Simulation summary

Formula & Symmetry & System & Theory & Remark & sum of the unrelaxed surface energies of the two cleavage faces (γ$_1$ + γ$_2$) [J m⁻²] & Peak cohesive stress in unrelaxed cleavage, approximated by the stress at r2SCAN's peak-stress opening [GPa] \\
\hline
ScN & Fm-3m & cleavage on the (211) plane, cut between atomic planes 0.92 Å apart, with Sc and N outermost on both sides & r²SCAN+rVV10 on r²SCAN geometries & not checked against measurements & 9.77 & 55.2 \\